Simulation summary

## germanium–tantalum neutral-atom pair in isolation, pair potential normalized to the Coulomb repulsion of the bare nuclei, lowest electronic state obtained
scalar-relativistic r²SCAN results
remark: not checked against measurements; lacks spin-orbit coupling, which matters here
screening function (1 Å apart): 0.00522
screening function (1.1 Å apart): 0.00360
screening function (1.2 Å apart): 0.00248
screening function (1.3 Å apart): 0.00170
screening function (1.4 Å apart): 0.00116
screening function (1.5 Å apart): 0.000770

## an isolated pair of neutral Li and Ta atoms, lowest electronic state found, spin-unrestricted
scalar-relativistic r²SCAN results
net number of unpaired spins (1 Å apart): 0.00
net number of unpaired spins (1.1 Å apart): 0.00
net number of unpaired spins (1.2 Å apart): 0.00
net number of unpaired spins (1.3 Å apart): 0.00
net number of unpaired spins (1.4 Å apart): 0.00
net number of unpaired spins (1.5 Å apart): 0.00

## α-cristobalite SiO2(101) with 4.9 Si-H per nm², etch step (*O)3SiH + HCl(g) → (*O)3SiCl + H2(g) (HCl replacing H), periodic slab with a lateral area of 1.63 nm²
HSE06-D3(BJ)//r²SCAN+rVV10 with a ωB97M-V cluster correction results
remark: r2SCAN+rVV10 missed its lab check on barriers
activation barrier (from the adsorbed state): 1.92 eV
transition-state energy (relative to the separated reactants): 1.69 eV
reverse barrier (from the adsorbed products): 2.68 eV
overall barrier (largest rise from any state to a later one, desorption included): 1.92 eV

## the aqueous cleavage of the Si-O bond of Si(OH)2(O⁻)-OSiH3 (a cluster model of SiO2 in an alkali) by HF2⁻, 3 further explicit waters, etchant at 1 mol/L, associative path
ωB97M-V/SMD//B3LYP-D4 results
remark: this method missed its lab check; continuum solvation is poor at so high a charge
electronic energy of the reactant complex relative to the separated reactants: -100.5 kJ/mol
electronic energy of the first transition state relative to the separated reactants (Si-F forms): -73.2 kJ/mol
electronic energy of the intermediate relative to the separated reactants (adduct): -91.1 kJ/mol
electronic energy of the second transition state relative to the separated reactants (Si-O breaks): -50.7 kJ/mol
electronic energy of the product complex relative to the separated reactants: -81.2 kJ/mol